CdSnSe₂ (space group #123); DFT (PBE); mean atomic volume 25.6 Å^3/atom
HgCdSeTe (space group #156); DFT (PBEsol); lowest q = 0 optical phonon frequency ν_opt (minus sign if imaginary) 24.01 cm^-1
TaP (space group #194), under an applied pressure of 5 GPa; MACE-MPA-0 (machine-learned potential); lowest q = 0 optical phonon frequency ν_opt (minus sign if imaginary) 103.7 cm^-1
LaScTe3 (space group P3m1); MACE-MPA-0+D3(BJ) (machine-learned potential) (remark: doubtful: it relaxed to a cell whose proportions differ from the given one's by over 8%); lowest q = 0 optical phonon frequency ν_opt (minus sign if imaginary) 36.02 cm^-1
CuCo₄ (space group #8); DFT (PBEsol); cell parameter a 9.080 angstrom; b 2.470 angstrom; lattice parameter c 9.403 angstrom; theoretical density 9.435 g/cm³; average distance from each atom to its closest neighbor 2.431 angstrom; ∠(a, c) of the conventional cell 92.83 degrees
GaIn₃Se₃S (space group #156), (0001) in-plane biaxial strain of -0.8%; PBE+D3(BJ); strain energy E_s 1.078 meV/atom; mean in-plane stress (negative in compression) -0.737 GPa
In4PAsSb2 (space group Cm); DFT (PBEsol); cell parameter a 14.71 angstrom; b 4.420 angstrom; lattice parameter c 7.655 angstrom; theoretical density 5.481 g/cm³; average distance from each atom to its closest neighbor 2.642 angstrom; ∠(a, c) of the conventional cell 100.0 degrees
LaYGeI2 (space group R3m), +1% biaxial strain in the (0001) plane; PET-OMAD-S+D3(BJ) (machine-learned potential); mean atomic volume 31.8 Å^3/atom
TiO₂-B, (001) in-plane biaxial strain of -3%; GFN1-xTB (tight binding) (remark: doubtful); directionally averaged hole effective mass (harmonic mean) 2.941 m₀; vs experiment: unstrained TiO2 (anatase, I41/amd): hole mass = 0.8 m_e (298 K)
InPt₅As (space group #123); DFT (PBE); mean atomic volume 16.8 Å^3/atom
NiCo₂Ru (space group #123); MACE-MPA-0 (machine-learned potential); VRH shear modulus G 116.6 GPa; VRH-averaged elastic modulus E 297.9 GPa; elastic constant C11 341.6 GPa; elastic constant C12 163.9 GPa; elastic constant C13 167.2 GPa; elastic constant C33 334.4 GPa
In2SbAs (space group P-4m2); SevenNet-0 (machine-learned potential); mean atomic volume 33.0 Å^3/atom